crystal, space group, system, functional, remark, defect formation energy [eV]
4H-Ge, P63/mmc, "neutral Ge vacancy (site 1 of 2), 32-atom cell, from the pure elements", PBE, doubtful, 2.1
CGe3, P6_3mc, "neutral missing Ge atom (next to 1 C), supercell of 32 atoms, under germanium-rich conditions", PBEsol, -, 0.1
AlGaP2, P-4m2, "neutral antisite Ga on the P sublattice, 32-atom supercell, referenced to the pure elements", PET-OMat-S (machine-learned potential), -, 3.0
Ga4In2P3Sb3, Pmm2, "neutral O interstitial, 24-atom supercell, referenced to the pure elements", PBE, doubtful: it includes the strain energy of another functional's geometry, -1.6
BiLi2NbO6, R3, "neutral missing Li atom (site 2 of 2), 40-atom supercell, referenced to the pure elements", vdW-DF, doubtful: it includes the strain energy of another functional's geometry, 5.7
Si4C3Ge, P-43m, "neutral Ge vacancy, 64-atom cell, from the pure elements", r2SCAN, doubtful, 0.8
In2AlAs3, I-4m2, "neutral Al-on-In antisite, 30-atom cell, from the pure elements", LDA, doubtful: it includes the strain energy of another functional's geometry, -0.3
A15 Nb3Pb, -, "neutral missing Pb atom, supercell of 32 atoms, under lead-rich conditions", SCAN, doubtful: it includes the strain energy of another functional's geometry, 4.1
Hf3N4Zr, Cm, "neutral antisite Hf on the Zr sublattice, 40-atom supercell, referenced to the pure elements", PET-OMat-S (machine-learned potential), -, 0.0
AlBaLaO4, I4mm, "neutral missing Al atom, 35-atom supercell, referenced to the pure elements", PBE, doubtful: it includes the strain energy of another functional's geometry, 10.5
CuPt-ordered Ga2AsSb, R3m, "neutral As vacancy, 28-atom cell, from the pure elements", PBEsol, -, 2.5
GaIn3Se3Te, P3m1, "neutral missing Se atom (site 1 of 3), 32-atom supercell, referenced to the pure elements", PBE+D3(BJ), -, 2.4
N5NbTi4, C2/m, "neutral B interstitial, 30-atom supercell, referenced to the pure elements", PET-MAD-S 1.6 (machine-learned potential), -, 4.8
Ba2O6TiZr, P4mm, "neutral missing O atom (next to 2 Zr), 30-atom supercell, referenced to the pure elements", WC, doubtful: it includes the strain energy of another functional's geometry, 6.9
NbP, P-6m2, "neutral interstitial P, supercell of 36 atoms, under niobium-rich conditions", MACE-MPA-0 (machine-learned potential), -, 4.3
AlGaIn2O6, R3, "neutral missing In atom (site 2 of 2), 40-atom supercell, referenced to the pure elements", SevenNet-0 (machine-learned potential), -, 6.9
Ga3PSb2, P3m1, "neutral missing Sb atom (site 3 of 4), 36-atom supercell, referenced to the pure elements", r2SCAN, doubtful: it includes the strain energy of another functional's geometry, 2.9
hexagonal La2O3, P-3m1, "neutral La vacancy, 30-atom cell, O-rich", PBE, doubtful: it includes the strain energy of another functional's geometry, 3.9
Ge2Sb4Se3Te5, -, "neutral missing Sb atom (site 2 of 4) in a sheet, 28-atom supercell, referenced to the pure elements", LDA, doubtful: it includes the strain energy of another functional's geometry, 1.0
F6LiPt, R-3, "neutral interstitial F, 32-atom supercell, referenced to the pure elements", rev-vdW-DF2, doubtful: it includes the strain energy of another functional's geometry, 1.2
AlCo2Ti, P4/mmm, "neutral antisite Co on the Ti sublattice, 32-atom supercell, referenced to the pure elements", SevenNet-l3i5 (machine-learned potential), -, 0.7
IrCoCuAl3, P4mm, "neutral Cu vacancy, 24-atom cell, from the pure elements", r2SCAN, -, 0.6
Ge3Si, R-3m, "neutral antisite Ge on the Si sublattice, supercell of 32 atoms, under silicon-rich conditions", r2SCAN, doubtful: it includes the strain energy of another functional's geometry, -0.1
GeSi15, Cm, "neutral Si vacancy (site 14 of 15), 48-atom cell, Si-rich", PBEsol, doubtful, 2.6
Se, P3_121, "neutral H interstitial, 27-atom supercell, referenced to the pure elements", PBEsol, -, 1.0
Pt4Si4TiZr3, Pm, "neutral missing Zr atom (next to 6 Pt, 5 Si and 4 Zr), 24-atom supercell, referenced to the pure elements", PBEsol, -, 4.1
As2CdSrZn, P3m1, "neutral antisite As on the Cd sublattice, 45-atom supercell, referenced to the pure elements", SevenNet-l3i5 (machine-learned potential), -, 0.9
Ge5Si, Cm, "neutral missing Ge atom (next to 3 Ge and 1 Si), supercell of 30 atoms, under silicon-rich conditions", PET-OMat-S (machine-learned potential), -, 2.7
zinc-blende CdS, -, "neutral interstitial S, supercell of 32 atoms, under sulfur-rich conditions", MACE-MPA-0 (machine-learned potential), -, 1.5
HfN6Ti4Zr, P-1, "neutral missing N atom (next to 6 Ti), 24-atom supercell, referenced to the pure elements", MACE-MPA-0 (machine-learned potential), -, 2.7
monoclinic HfO2, -, "neutral missing O atom (3-fold site), supercell of 24 atoms, under oxygen-rich conditions", PBE, doubtful, 6.5
MoN, P6_3/mmc, "neutral H interstitial, supercell of 32 atoms, under molybdenum-rich conditions", PBE, -, 1.8